| Compound | Symmetry | System | Theory | Remark | E_form [eV] |
|---|---|---|---|---|---|
| ordered Mo0.5W0.5S2 | - | neutral sulfur-on-tungsten antisite defect in a sheet, 36-atom cell, chemical potentials of the pure elements | DFT (PBEsol) | - | 6.0 |
| GeSi2 | P3m1 | neutral silicon-on-germanium antisite defect (site 2 of 4), 36-atom cell, Si-rich growth conditions | DFT (PBE) | doubtful: it includes the strain energy of another functional's geometry | 0.0 |